DFT results

Compound  Case  Method  Remark  C_Q(¹⁷O) [MHz]  Electric-field-gradient (EFG) asymmetry η
amorphous oxide of In and Ga in the atomic ratio 2:1  O atom (bonded to 3 In and 1 Ga; 3.33 Å from the defect) at interstitial H (charge +1; as a hydroxyl; nearest metals Ga at 2.5 Å, In at 2.7 Å, In at 2.8 Å, Ga at 3.1 Å and In at 3.1 Å)  r²SCAN  such values missed their lab check; a learned potential made the glass; includes a lasting rearrangement of the glass  2.58  0.35